First-principles data

| compound | symmetry | theory | V/N [A^3/atom] |
|---|---|---|---|
| trigonal Sr₂IrIn₆ | P-3m1, #164 | r2SCAN | 25.9 |